[optB88-vdW] trigonal PtZrHfSe6 (space group P3m1, no. 156), shear strain of +2.25% between the [11-20] and [1-100] directions (remark: doubtful: the gap is so narrow that the bands may be crossed or inverted): calculated direct gap E_g,dir = 0.708 eV
[B3LYP] trigonal Mg2SrAs2 (space group P-3m1, no. 164), at the lattice parameters of SrMg2P2: calculated direct gap E_g,dir = 3.122 eV
[r2SCAN meta-GGA] trigonal Ag2CaTe2 (space group P-3m1, no. 164): calculated direct gap E_g,dir = 1.444 eV
[DSH] cubic RhPSe (space group P213, no. 198): calculated direct gap E_g,dir = 1.998 eV
[MS2] tetragonal InBN2 (space group P-4m2, no. 115), under uniaxial strain of +3% in the [001] direction: calculated direct gap E_g,dir = 0.619 eV
[B1WC] TaNiGa (space group F-43m): calculated direct gap E_g,dir = 0.743 eV
[DFT (PBEsol)] InGa4PAs4 (space group R3m), at 2 GPa: calculated direct gap E_g,dir = 0.203 eV
[HSE06 hybrid DFT] trigonal PbGaIO6 (space group P312, no. 149): calculated direct gap E_g,dir = 3.445 eV